DFT results

transition-state theory on r2SCAN+rVV10 run on amorphous HfO2 film surface with an areal OH density of 6.7/nm², reaction O-H* + HfCp2Cl2 → O-Hf(C5H5)Cl2* + CpH (HfCp2Cl2 = dichlorobis(cyclopentadienyl)hafnium), 1.19 nm² periodic slab, gas held at 10 Pa (remark: this method missed its lab check on sticking probabilities; one patch of a glass that a learned potential made; with estimated vibrations) finished: log₁₀ of the Arrhenius prefactor for the surface reaction starting from the adsorbed state, in s⁻¹, at 250 °C = 11.6, common logarithm of the forward reaction rate coefficient (per second, from the adsorbed state) at 250 °C = 5.4
transition-state theory on r2SCAN+rVV10 run on amorphous Si3N4 surface with 4.3 NH2 nm⁻² and 4.3 NH nm⁻², reaction RuO4 → RuO4* (in which the surface's Si-N bond parts) at a full inhibitor layer of butylamine (bound by BuNH2 → C4H11N*; 1.7 per nm²), 1.16 nm² periodic slab, gas held at 10 Pa (remark: not checked against measurements; from a constrained structure, not a true saddle; its edge-sharing tetrahedra may be unusually reactive; one patch of a glass that a learned potential made; the adsorbed precursor is ionized, so this holds only at about one per cell; the slab has a lower form; with estimated vibrations) finished: log₁₀ of the Arrhenius prefactor for the surface reaction starting from the adsorbed state, in s⁻¹, at 250 °C = 12.3, common logarithm of the forward reaction rate coefficient (per second, from the adsorbed state) at 250 °C = -29.5
transition-state theory on r2SCAN+rVV10 run on amorphous Al2O3 film surface with an areal OH density of 7.2/nm², reaction O-H* + MoO2Cl2 → O-MoO2Cl* + HCl at a full inhibitor layer of 1,2-ethanedithiol (bound by ethanedithiol + OH* → C2H5S2* + H2O; 2.7 per nm²), 1.11 nm² periodic slab, gas held at 10 Pa (remark: not checked against measurements; one patch of a glass that a learned potential made; the slab has a lower form; with estimated vibrations) finished: log₁₀ of the Arrhenius prefactor for the surface reaction starting from the adsorbed state, in s⁻¹, at 400 °C = 13.2, common logarithm of the forward reaction rate coefficient (per second, from the adsorbed state) at 400 °C = 0.9
transition-state theory on r2SCAN+rVV10 run on model ruthenium native oxide, disordered RuO2 on Ru(0001), OH density 3.8 per nm², reaction pyridine → C5H5N* (in which its C bonds to the surface's O), 1.57 nm² periodic slab, gas held at 10 Pa (remark: this method missed its lab check on sticking probabilities; a higher saddle may lie on the way; includes a rearrangement of the surface; one patch of a glass that a learned potential made; with estimated vibrations) finished: log₁₀ of the Arrhenius prefactor for the surface reaction starting from the adsorbed state, in s⁻¹, at 250 °C = 12.4, common logarithm of the forward reaction rate coefficient (per second, from the adsorbed state) at 250 °C = -8.2
transition-state theory on r2SCAN+rVV10 run on bare Cu(111), reaction Hf(NMe2)4 → Hf(NMe2)3* + NMe2* (Hf(NMe2)4 = tetrakis(dimethylamido)hafnium) at a full inhibitor layer of ethanol (bound by EtOH → C2H5O* + ½ H2; 4.7 per nm²), less one molecule per cell,, 1.48 nm² cell, gas at 10 Pa (remark: not checked against measurements; an unconfirmed saddle; the inhibitors move aside, over an unknown barrier; with estimated vibrations) finished: log₁₀ of the Arrhenius prefactor for the surface reaction starting from the adsorbed state, in s⁻¹, at 250 °C = 13.1, common logarithm of the forward reaction rate coefficient (per second, from the adsorbed state) at 250 °C = 4.4
transition-state theory on r2SCAN+rVV10 run on wurtzite-type CoO(0001) surface with a bridging OH coverage of 5.7 nm⁻² (model of the native oxide of Co), reaction Ru(tmm)(CO)3 → C7H5O3Ru* + H* (by C-H scission, and then H2O leaves to the gas; Ru(tmm)(CO)3 = tricarbonyl(trimethylenemethane)ruthenium) at a full inhibitor layer of acetylacetone (enol) (bound by Hacac + OH* → C5H7O2* + H2O; 2.8 per nm²), 1.40 nm² periodic slab, gas held at 10 Pa (remark: not checked against measurements; with estimated vibrations) finished: log₁₀ of the Arrhenius prefactor for the surface reaction starting from the adsorbed state, in s⁻¹, at 250 °C = 12.9, common logarithm of the forward reaction rate coefficient (per second, from the adsorbed state) at 250 °C = -6.3
transition-state theory on r2SCAN+rVV10 run on clean Ru(0001), reaction [C4H9S]* + Ru(cymene)(chd) → [C4H9S]Ru(cymene)* + chd (Ru(cymene)(chd) = (1,3-cyclohexadiene)(p-cymene)ruthenium) at a full inhibitor layer of butanethiol (bound by BuSH → C4H9S* + ½ H2; 5.7 per nm²), less one molecule per cell,, 1.57 nm² periodic slab, gas held at 10 Pa (remark: not checked against measurements; from a constrained structure, not a true saddle; its electronic state is in doubt; with estimated vibrations) finished: log₁₀ of the Arrhenius prefactor for the surface reaction starting from the adsorbed state, in s⁻¹, at 250 °C = 12.3, common logarithm of the forward reaction rate coefficient (per second, from the adsorbed state) at 250 °C = -32.7
transition-state theory on r2SCAN+rVV10 run on clean Co(0001), reaction HfCp(OMe)3 → Hf(C5H5)(OMe)2* + OMe* (HfCp(OMe)3 = (cyclopentadienyl)trimethoxohafnium), 0.84 nm² periodic slab, gas held at 10 Pa (remark: this method missed its lab check on sticking probabilities; crowded by its periodic images) finished: log₁₀ of the Arrhenius prefactor for the surface reaction starting from the adsorbed state, in s⁻¹, at 250 °C = 12.2, common logarithm of the forward reaction rate coefficient (per second, from the adsorbed state) at 250 °C = 9.5
transition-state theory on r2SCAN+rVV10 run on amorphous SiO2 film surface with an areal OH density of 4.1/nm², reaction O-H* + Hf(NO3)4 → O-Hf(NO3)3* + HNO3 at a full inhibitor layer of (dimethylamino)trimethylsilane (bound by SiMe3(NMe2) + H* → SiC3H9* + C2H7N; 2.8 per nm²), 1.45 nm² periodic slab, gas held at 10 Pa (remark: not checked against measurements; one patch of a glass that a learned potential made; the slab has a lower form; with estimated vibrations) finished: log₁₀ of the Arrhenius prefactor for the surface reaction starting from the adsorbed state, in s⁻¹, at 250 °C = 11.5, common logarithm of the forward reaction rate coefficient (per second, from the adsorbed state) at 250 °C = -9.1
transition-state theory on r2SCAN+rVV10 run on amorphous TiO2 film surface with an areal OH density of 4.1/nm², reaction Ru(tmm)(CO)3 → Ru(tmm)(CO)2* + CO (Ru(tmm)(CO)3 = tricarbonyl(trimethylenemethane)ruthenium) at a full inhibitor layer of ethanol (bound by EtOH + OH* → C2H5O* + H2O; 4.1 per nm²), less one molecule per cell,, 1.46 nm² periodic slab, gas held at 10 Pa (remark: not checked against measurements; an unconfirmed saddle; one patch of a glass that a learned potential made; with estimated vibrations) finished: log₁₀ of the Arrhenius prefactor for the surface reaction starting from the adsorbed state, in s⁻¹, at 250 °C = 12.7, common logarithm of the forward reaction rate coefficient (per second, from the adsorbed state) at 250 °C = -3.6
transition-state theory on r2SCAN+rVV10 run on TiN(100) (clean surface), reaction pyridine → C5H4N* + H* (by C-H scission, with the H going to the surface's N), 1.16 nm² periodic slab, gas held at 10 Pa (remark: this method missed its lab check on sticking probabilities; its electronic state is in doubt; with estimated vibrations) finished: log₁₀ of the Arrhenius prefactor for the surface reaction starting from the adsorbed state, in s⁻¹, at 250 °C = 14.2, common logarithm of the forward reaction rate coefficient (per second, from the adsorbed state) at 250 °C = 1.6
transition-state theory on r2SCAN+rVV10 run on hydroxylated monoclinic ZrO2(-111), with 4.5 bridging OH per nm², reaction O-H* + MoCl5 → O-MoCl4* + HCl at a full inhibitor layer of butylphosphonic acid (bound by BuPO3H2 + OH* → PC4H10O3* + H2O; 4.5 per nm²), 1.33 nm² cell, gas at 10 Pa (remark: not checked against measurements; from a constrained structure, not a true saddle; the reference layer relaxed to a lower form; with estimated vibrations) finished: log₁₀ of the Arrhenius prefactor for the surface reaction starting from the adsorbed state, in s⁻¹, at 400 °C = 12.4
transition-state theory on r2SCAN+rVV10 run on clean Mo(110), reaction [C5H7O2]* + MoCp2H2 → H* + [C5H7O2]MoH(C5H5)2* (MoCp2H2 = bis(cyclopentadienyl)dihydridomolybdenum) at a full inhibitor layer of acetylacetone (enol) (bound by Hacac → C5H7O2* + ½ H2; 3.3 per nm²), 1.54 nm² periodic slab, gas held at 10 Pa (remark: not checked against measurements; from a constrained structure, not a true saddle; its electronic state is in doubt; with estimated vibrations) finished: log₁₀ of the Arrhenius prefactor for the surface reaction starting from the adsorbed state, in s⁻¹, at 250 °C = 11.9, common logarithm of the forward reaction rate coefficient (per second, from the adsorbed state) at 250 °C = -49.0
transition-state theory on r2SCAN+rVV10 run on clean W(110), reaction [C2H3O2]* + Ru(tmm)(CO)3 → [C2H3O2]Ru(tmm)(CO)2* + CO (Ru(tmm)(CO)3 = tricarbonyl(trimethylenemethane)ruthenium) at a full inhibitor layer of acetic acid (bound by AcOH → C2H3O2* + ½ H2; 7.4 per nm²), less one molecule per cell,, 1.48 nm² periodic slab, gas held at 10 Pa (remark: not checked against measurements; a lower path may exist; an unconfirmed saddle; with estimated vibrations) finished: log₁₀ of the Arrhenius prefactor for the surface reaction starting from the adsorbed state, in s⁻¹, at 250 °C = 10.3, common logarithm of the forward reaction rate coefficient (per second, from the adsorbed state) at 250 °C = -10.6
transition-state theory on r2SCAN+rVV10 run on bare C54 TiSi2(001) surface, reaction Hf(OiPr)4 → Hf(OiPr)3* + OiPr* (with further changes of bonds; Hf(OiPr)4 = tetraisopropoxohafnium), 1.57 nm² periodic slab, gas held at 10 Pa (remark: this method missed its lab check on sticking probabilities; a higher saddle may lie on the way; a lower path may exist; includes a rearrangement of the surface; other bonds change too; the slab has a lower form) finished: log₁₀ of the Arrhenius prefactor for the surface reaction starting from the adsorbed state, in s⁻¹, at 250 °C = 12.6, common logarithm of the forward reaction rate coefficient (per second, from the adsorbed state) at 250 °C = 4.6
transition-state theory on r2SCAN+rVV10 run on dimerized Si(100)-(2×1) surface saturated with one Cl atom per dimer atom, reaction PH3 → PH2* + H* (opening one of the surface's Si-Si bonds), 1.18 nm² periodic slab, gas held at 10 Pa (remark: this method missed its lab check on sticking probabilities; with estimated vibrations) finished: log₁₀ of the Arrhenius prefactor for the surface reaction starting from the adsorbed state, in s⁻¹, at 250 °C = 10.0, common logarithm of the forward reaction rate coefficient (per second, from the adsorbed state) at 250 °C = -6.8